{"formula": "orthorhombic Zn₆SSe₂Te₃", "sg": "Pmm2, No. 25", "xc": "r²SCAN", "hole effective mass m_h* harmonically averaged over directions [m0]": 0.264, "polycrystalline shear modulus in the Voigt-Reuss-Hill approximation [GPa]": 27.89, "Hill-averaged Young's modulus [GPa]": 72.10, "Hill-averaged Poisson ratio": 0.292, "polycrystalline P-wave velocity [km/s]": 4.219}
{"formula": "cubic Sc₂Pt₆B", "sg": "Fm3̄m, No. 225", "xc": "OFR2", "formation enthalpy [eV atom⁻¹]": -0.96}
{"formula": "monoclinic CrInTe₄", "sg": "P2/m, No. 10", "case": "-3% uniaxial strain along [010]", "xc": "HSE", "remark": "doubtful: it relaxed to a cell whose proportions differ from the given one's by over 8%", "atomic volume [Å3/atom]": 29.5}
{"formula": "trigonal Hf₂TaZrS₈", "sg": "P3m1, No. 156", "xc": "HSE", "remark": "doubtful: it includes the strain energy of another functional's geometry", "formation enthalpy [eV atom⁻¹]": -1.56}